Simulation summary

At the ωB97M-V/SMD//B3LYP-D4 with no outer waters level, the monocation [Sn(C₆H₅O₂)(H₂O)₂]⁺ in water solution (distorted seesaw, singlet, ligand bound by 1 phenolic O and 1 phenolic OH, protonated at coordinated phenolic O; ligand, in any protonation state: catecholate) shows an IAO charge on Sn of 1.21 e, an IAO charge on the catecholate ligand of -0.53 e, a mean IAO charge of the aqua ligands of 0.16 e and a most positive IAO partial charge among the hydrogen atoms of 0.439 e.